First-principles data

compound, symmetry, system, functional, remark, result
monoclinic Ba₃Au₄In₂, #12, "-2.4% uniaxial deformation along [010], cell otherwise fixed", r2SCAN, -, average DOS within approximately ±0.2 eV of the Fermi level 0.610 states/eV per atom; σ_uniaxial (tensile > 0) -1.519 GPa
tetragonal Co₃PtNi₂, #141, -, EAM (force field), without LO-TO splitting, highest Γ-point phonon frequency 300 cm⁻¹